{"formula": "beta-Ta2N", "case": "isolated W solute atom", "xc": "r²SCAN", "remark": "it replaces Ta", "heat of solution at saturation [eV]": 1.04, "change of volume [Å³ per solute atom]": -1.6}
{"formula": "WMo", "sg": "Fd-3m", "case": "dilute Cu solute", "xc": "r²SCAN", "remark": "it replaces Mo", "heat of solution at saturation [eV]": 1.32, "change of volume [Å³ per solute atom]": -2.9, "strongest binding with a neighbouring vacancy [eV]": 0.10}
{"formula": "ε-Cu3Sn", "sg": "Pmmn, orthorhombic", "case": "isolated Ta solute atom", "xc": "r²SCAN", "remark": "it replaces Sn", "heat of solution at saturation [eV]": 1.18, "change of volume [Å³ per solute atom]": -3.4}
{"formula": "Ta5N6", "sg": "P63/mcm, hexagonal", "case": "isolated Al solute atom", "xc": "r²SCAN", "remark": "it replaces Ta", "heat of solution at saturation [eV]": -0.26, "change of volume [Å³ per solute atom]": -3.9}
{"formula": "TaMoN", "sg": "P4/nmm, tetragonal", "case": "isolated Cu solute atom", "xc": "r²SCAN", "remark": "it replaces Ta", "heat of solution at saturation [eV]": 1.09, "change of volume [Å³ per solute atom]": 0.0}
{"formula": "η2-CuAl", "sg": "C2/m, monoclinic", "case": "isolated Sn solute atom", "xc": "r²SCAN", "remark": "it replaces Al", "heat of solution at saturation [eV]": 0.72, "change of volume [Å³ per solute atom]": 7.4}
{"formula": "RuB2", "sg": "Pmmn, orthorhombic", "case": "dilute O(B)", "xc": "r²SCAN", "heat of solution at saturation [eV]": 5.47, "change of volume [Å³ per solute atom]": 3.6}
{"formula": "Pt5InP", "sg": "P4/mmm, tetragonal", "case": "isolated Si solute atom", "xc": "r²SCAN", "remark": "it replaces P", "heat of solution at saturation [eV]": -0.24, "change of volume [Å³ per solute atom]": 0.6}
{"formula": "Hf5Ge3", "sg": "P63/mcm, hexagonal", "case": "isolated Bi solute atom", "xc": "r²SCAN", "remark": "it replaces Ge", "heat of solution at saturation [eV]": 0.88, "change of volume [Å³ per solute atom]": 10.8}
{"formula": "CaV3Sb4", "sg": "Fmmm", "case": "dilute Co solute", "xc": "r²SCAN", "remark": "it replaces V", "heat of solution at saturation [eV]": 0.56, "change of volume [Å³ per solute atom]": -2.2, "solute moment [μB]": 1.6}
{"formula": "rock-salt HfN", "sg": "Fm-3m", "case": "dilute As solute", "xc": "r²SCAN", "remark": "it replaces N", "heat of solution at saturation [eV]": 3.80, "change of volume [Å³ per solute atom]": 15.6}
{"formula": "HfNi4P2", "sg": "P42/mnm", "case": "dilute Cu solute", "xc": "r²SCAN", "remark": "it replaces Ni", "heat of solution at saturation [eV]": 0.25, "change of volume [Å³ per solute atom]": 1.7}
{"formula": "MoCoB", "sg": "Pnma, orthorhombic", "case": "dilute O(B)", "xc": "r²SCAN", "heat of solution at saturation [eV]": 3.37, "change of volume [Å³ per solute atom]": 2.5}
{"formula": "tetragonal YC2", "sg": "I4/mmm", "case": "dilute Ga solute", "xc": "r²SCAN", "remark": "it replaces C", "heat of solution at saturation [eV]": 2.83, "change of volume [Å³ per solute atom]": 8.4, "strongest binding with a neighbouring vacancy [eV]": 1.71}
{"formula": "L12 TiAl3", "sg": "Pm-3m", "case": "dilute Bi solute", "xc": "r²SCAN", "remark": "it replaces Al", "heat of solution at saturation [eV]": 2.75, "change of volume [Å³ per solute atom]": 14.1}
{"formula": "MoN", "sg": "P63/mmc, hexagonal", "case": "isolated Sn solute atom", "xc": "r²SCAN", "remark": "it replaces Mo", "heat of solution at saturation [eV]": 3.80, "change of volume [Å³ per solute atom]": 7.8}
{"formula": "SrMg4Sn2", "sg": "P42/mnm, tetragonal", "case": "isolated Ca solute atom", "xc": "r²SCAN", "remark": "it replaces Sr", "heat of solution at saturation [eV]": 0.27, "change of volume [Å³ per solute atom]": -6.8}
{"formula": "ZrNi2Zn20", "sg": "Fd-3m, cubic", "case": "isolated Cu solute atom", "xc": "r²SCAN", "remark": "it replaces Ni", "heat of solution at saturation [eV]": -0.05, "change of volume [Å³ per solute atom]": 2.7}
{"formula": "m-Ni4B3", "case": "isolated P solute atom", "xc": "r²SCAN", "remark": "it replaces B", "heat of solution at saturation [eV]": 1.27, "change of volume [Å³ per solute atom]": 5.3}
{"formula": "B20 CrSi", "case": "isolated Ca solute atom", "xc": "r²SCAN", "remark": "it replaces Cr", "heat of solution at saturation [eV]": 3.12, "change of volume [Å³ per solute atom]": 17.2}
{"formula": "D019 WCo3", "sg": "P63/mmc", "case": "dilute Cu solute", "xc": "r²SCAN", "remark": "it replaces Co", "heat of solution at saturation [eV]": 0.40, "change of volume [Å³ per solute atom]": 1.2}
{"formula": "BaIn4", "sg": "I4/mmm, tetragonal", "case": "isolated Si solute atom", "xc": "r²SCAN", "remark": "it replaces In", "heat of solution at saturation [eV]": 0.51, "change of volume [Å³ per solute atom]": -11.5}
{"formula": "Yb5Pb3", "sg": "P63/mcm, hexagonal", "case": "isolated Sn solute atom", "xc": "r²SCAN", "remark": "it replaces Pb", "heat of solution at saturation [eV]": 0.04, "change of volume [Å³ per solute atom]": -2.6}
{"formula": "Co2FeAl", "sg": "Fm-3m, cubic", "case": "isolated Rh solute atom", "xc": "r²SCAN", "remark": "it replaces Co", "heat of solution at saturation [eV]": 0.57, "change of volume [Å³ per solute atom]": 5.1, "solute moment [μB]": 0.3}